Calculated properties

Within r²SCAN, P_C near the 4H-SiC(11-20)/SiO2 interface (2.1 Å into the 4H-SiC from interface 1) (remark: one site in one model; shallow levels aren't counted) is found to have a stable charge state in the p-type limit (EF at the top of the 4H-SiC valence band) of 1 e and an equilibrium defect charge with EF aligned to the bottom of the conduction band of 4H-SiC of -1 e.